First-principles data

Crystal	Case	Method	Remark	Result
bilayer of GaSe-type In2SSe (S-In-In-Se from the bottom) in AbbA CaaC stacking	sites lettered from the bottom, anions in capitals	rev-vdW-DF2	not checked against measurements; sensitive to the choice of valence shells	E − E(AbbA BccB) 2.96 meV per unit cell; vertical separation between the closest atomic planes of neighboring layers 2.988 angstrom
bilayer of GaSe-type Ga2SSe (Se-Ga-Ga-S from the bottom) on GaS with its upper layer shifted 5/6 of the cell's long diagonal from AbbA AbbA stacking	sites lettered from the bottom, anions in capitals, strained to a common lattice, AbbA BccB is at 1/3	r2SCAN+rVV10	not checked against measurements	E − E(AbbA BccB) 36.72 meV per unit cell; vertical separation between the closest atomic planes of neighboring layers 3.614 angstrom; potential step (top vacuum minus bottom vacuum) -222.7 mV